formula & space group & functional & remark & HSE06-calculated average altermagnetic (AM) splitting of opposite-spin bands [eV] \\
\hline
H$_{2}$MgMnO$_{4}$ & Fdd2, no. 43 & a study of an altermagnet's splitting in HSE06 (with r2SCAN's k-mesh correction) & - & 0.043 \\
Ni3O4 & Cmmm & a study of an altermagnet's splitting in HSE06 (with r2SCAN's k-mesh correction) & - & 0.089 \\
CuF$_{4}$Mo & I4$_{1}$md, no. 109 & a study of an altermagnet's splitting in HSE06 (with r2SCAN+U's k-mesh correction) & - & 0.012 \\
LiMnP & P4$_{2}$22, no. 93 & a study of an altermagnet's splitting in HSE06 (with r2SCAN's k-mesh correction) & - & 0.053 \\
FeO$_{4}$VZn & Imma, no. 74 & a test of r2SCAN+U's magnetic order (no splitting calculated) & - & 0.000 \\
Ca$_{2}$FeLiN$_{2}$ & P4$_{2}$/mnm, no. 136 & a test of r2SCAN's magnetic order (no splitting calculated) & - & 0.000 \\
Fe$_{6}$O(PO$_{4}$)$_{4}$(OH)$_{2}$·H$_{2}$O & C2, no. 5 & a study of an altermagnet's splitting in HSE06 (with r2SCAN+U's k-mesh correction) & from a coarse k-mesh & 0.235 \\
CrF$_{5}$Ti & C2/c, no. 15 & a test of r2SCAN+U's magnetic order (no splitting calculated) & - & 0.000 \\
CoMnO$_{3}$Zn & Cc, no. 9 & a study of an altermagnet's splitting in HSE06 (with r2SCAN+U's k-mesh correction) & - & 0.035 \\
double perovskite Ba$_{2}$MoNiO$_{6}$ & Fm-3m, no. 225 & a test of r2SCAN+U's magnetic order (no splitting calculated) & - & 0.000 \\
KV2F5 & Imm2 & a study of an altermagnet's splitting in HSE06 (with r2SCAN+U's k-mesh correction) & from a coarse k-mesh & 0.005 \\
Cl$_{2}$F$_{4}$IrK & P4$_{2}$/mcm, no. 132 & a test of r2SCAN's magnetic order (no splitting calculated) & - & 0.000 \\
α-ferric oxide & - & a study of an altermagnet's splitting in HSE06 (with r2SCAN+U+rVV10's k-mesh correction) & - & 0.075 \\
Br$_{3}$ClMn$_{2}$ & P2$_{1}$, no. 4 & a study of an altermagnet's splitting in HSE06 (with r2SCAN+U+rVV10's k-mesh correction) & - & 0.060 \\
As$_{2}$F$_{3}$Mn$_{2}$Ta & C2, no. 5 & a study of an altermagnet's splitting in HSE06 (with r2SCAN+rVV10's k-mesh correction) & from a coarse k-mesh & 0.020 \\
CrFeN$_{4}$Sc$_{2}$ & C2, no. 5 & a study of an altermagnet's splitting in HSE06 (with r2SCAN+rVV10's k-mesh correction) & from a coarse k-mesh & 0.103 \\
ReO2 & Pbcn & a test of r2SCAN's magnetic order (no splitting calculated) & - & 0.000 \\
H$_{2}$MnSe$_{2}$ & Fdd2, no. 43 & a study of an altermagnet's splitting in HSE06 (with r2SCAN+rVV10's k-mesh correction) & from a coarse k-mesh & 0.036 \\
rutile manganese(II) fluoride & - & a study of an altermagnet's splitting in HSE06 (with r2SCAN+U's k-mesh correction) & - & 0.058 \\
ferric arsenate & I4$_{1}$md, no. 109 & a study of an altermagnet's splitting in HSE06 (with r2SCAN+U's k-mesh correction) & from a coarse k-mesh & 0.161 \\
Mn2TlSbTe & I4mm & a study of an altermagnet's splitting in HSE06 (with r2SCAN's k-mesh correction) & - & 0.156 \\
Co2As2O5 & C2 & a study of an altermagnet's splitting in HSE06 (with r2SCAN+U's k-mesh correction) & - & 0.064 \\
manganese(II) iodide & Pnma, no. 62 & a study of an altermagnet's splitting in HSE06 (with r2SCAN+U+rVV10's k-mesh correction) & - & 0.018 \\
Ag2MgO3 & I-4m2 & a test of r2SCAN's magnetic order (no splitting calculated) & - & 0.000 \\
BaCo2(PO4)2·H2O & C2 & a test of r2SCAN+U's magnetic order (no splitting calculated) & - & 0.000 \\
F$_{12}$MnSb$_{2}$ & P-1, no. 2 & a test of r2SCAN+U+rVV10's magnetic order (no splitting calculated) & - & 0.000 \\
FFeH$_{2}$O$_{2}$ & C2, no. 5 & a study of an altermagnet's splitting in HSE06 (with r2SCAN's k-mesh correction) & - & 0.046 \\
MnTc2O8 & C2/c & a study of an altermagnet's splitting in HSE06 (with r2SCAN's k-mesh correction) & from a coarse k-mesh & 0.032 \\
potassium hexaiodotechnetate(IV) & P2$_{1}$/c, no. 14 & a study of an altermagnet's splitting in HSE06 (with r2SCAN+rVV10's k-mesh correction) & - & 0.011 \\
CrCuO$_{5}$P & C2/c, no. 15 & a test of r2SCAN's magnetic order (no splitting calculated) & - & 0.000 \\
Cl$_{6}$FeMn$_{2}$ & Pnnm, no. 58 & a study of an altermagnet's splitting in HSE06 (with r2SCAN's k-mesh correction) & from a coarse k-mesh & 0.096 \\
F$_{6}$Fe$_{2}$V & P4$_{2}$/mnm, no. 136 & a study of an altermagnet's splitting in HSE06 (with r2SCAN+U's k-mesh correction) & - & 0.012 \\